At the DFT (r2SCAN) level, PdAg3 in I4/mmm shows a bulk modulus B of 121 GPa.
At the DFT (r2SCAN) level, Lu11Ge10 in I4/mmm shows a bulk modulus B of 85 GPa.